Calculated properties

r²SCAN+D3(BJ)-ATM run on CN2NbTi2 [I4mm, #107], (100) face, 7.6 Å thick film finished: DOS near EF (about ±0.2 eV) = 0.392 states/eV per atom